First-principles data

Within PBE+SOC, NaCsTe (P4/nmm, #129) is found to have a cell volume per atom of 45.7 Å³/atom. Within LDA (VWN), Ni<sub>2</sub>BiBr (P-4m2, #115) is found to have an electronic DOS in a window of about ±0.2 eV centered on the Fermi energy of 0.573 states/eV per atom and a mean Fermi velocity ⟨v<sub>F</sub>⟩ of 1.608 10⁵ m/s. Within MACE-MPA-0 (machine-learned potential), RuCo (P3m1, #156) (under biaxial strain of +2% in the (0001) plane) is found to have an elastic strain energy of 15.61 meV/atom and an average in-plane stress (tensile positive) of 9.628 GPa. Within PBEsol, Ga2AlN3 (P3m1) (at 8 GPa) is found to have a hole eff. mass (directional harmonic avg.) of 0.638 m0.